First-principles data

Task: estimate the DFT-r2SCAN result for Bi4Sc2Ba3 (C2/m, #12) (-1.5% (100) biaxial strain).
Answer: me* 1.74 mₑ

Q: What does PBEsol+D3(BJ) give for POCl3 (Pmn2_1, #31)?
A: The me* is 1.80 mₑ.

Task: estimate the MGGAC result for SnHg2ZnTe4 (P-4m2).
Answer: me* 0.21 mₑ

Experiment gives Kr (solid, Fm-3m) an electron mass of 0.5 m_e (from Wannier series of methyl iodide impurity, impurity absorption spectra).
Q: What does rVV10 give for Kr (krypton) (Im-3m, #229)?
A: The me* is 0.43 mₑ.

Q: What does DFT-r2SCAN give for LuSF (R-3m) (+2.25% shear strain between [0001] and [11-20]) (remark: doubtful)?
A: The me* is 0.55 mₑ.

Task: estimate the HSE06+D3(BJ) result for C8H9NOTe (P-1) (at 1.5 GPa) (remark: doubtful).
Answer: me* 2.52 mₑ

Task: estimate the vdW-DF-C09 result for AgCN (silver(I) cyanide) (R3m, #160).
Answer: me* 0.54 mₑ

Task: estimate the DFT-HSE06 result for Hg2Zn5Te7 (I-4m2).
Answer: me* 0.09 mₑ

Q: What does MS0 give for Sn2SeTe (Cm, #8) ([100] axis strained uniaxially by -0.5%)?
A: The me* is 0.16 mₑ.

Q: What does rVV10 give for C31H19N3 (Cc, #9)?
A: The me* is 5.91 mₑ.

Task: estimate the r2SCAN+D3(BJ) result for CN2OSe2 (P2_12_12_1, #19) (pressure: 1 GPa).
Answer: me* 1.19 mₑ

Task: estimate the DFT-HSE06 result for Zn5Hg3S7Se (P3m1, #156).
Answer: me* 0.15 mₑ

Q: What does rev-vdW-DF2 give for nitronium nitrate (N2O5) (P63/mmc)?
A: The me* is 8.12 mₑ.

Q: What does r2SCAN-L give for LaNa2SbSe4 (P2/m, #10) (remark: doubtful)?
A: The me* is 0.33 mₑ.

Task: estimate the DFT-r2SCAN result for MgF2 (Cmce).
Answer: me* 0.56 mₑ

Task: estimate the TASK result for CaPb2Te3 (Immm) (remark: doubtful).
Answer: me* 0.18 mₑ